Computed values

Compound & System & Method & Remark & Result \\
\hline
bare Ge(100) slab with p(2×2) dimer buckling & C atom (bonded to 3 H and S) of intact adsorbed MeSH, coverage 0.78 per nm² & HSE06 ΔSCF on r²SCAN+rVV10 geometries & not checked against measurements; less sure, as electrons probably drifted into a level that the hole pulls down & core-level C 1s binding-energy shift (relative to C bonded to 3 H and S in gaseous MeSH) -1.04 eV \\
amorphous Si3N4 with 4.3 NH2 and 4.3 NH per nm² & C atom (in a molecule with no bond to the surface; bonded to 2 H and 2 C; 1.5 Å above the adsorbate-free surface's top heavy atom) of intact adsorbed Ru(EtCp)2, coverage 0.86 per nm² & HSE06 ΔSCF on r²SCAN+rVV10 geometries & not checked against measurements; one small patch, and a learned potential made the glass; the surface is metastable, as it has a lower form & core-level C 1s binding-energy shift (relative to C bonded to 2 H and 2 C in gaseous Ru(EtCp)2) -1.45 eV \\
clean InP(110) surface & C atom (in C2H6In; bonded to 3 H and In; C-In 2.16 Å) of the adsorbed product of the step InMe3 → InMe2* + Me*, coverage 0.68 per nm² & PBEsol ΔSCF on r²SCAN+rVV10 geometries & not checked against measurements; the product may have lower forms & C 1s core-level shift relative to C bonded to 3 H and In in gas-phase InMe3 -0.74 eV \\
Si(110), with one H on each top Si atom & C atom (in C5H3F6O2; bonded to H and 2 C) of reacted hexafluoroacetylacetone (enol) (turned into C5H3F6O2 (with H from the slab, on Si)), coverage 0.80 per nm² & r²SCAN ΔSCF on r²SCAN+rVV10 geometries & not checked against measurements; other products may be lower & C 1s core-level shift relative to C bonded to H and 2 C in gas-phase Hhfac -2.18 eV; initial-state part of the C 1s shift (relative to C bonded to H and 2 C in gaseous Hhfac) -0.76 eV; final-state (screening) part of the C 1s shift (relative to C bonded to H and 2 C in gaseous Hhfac) -1.42 eV \\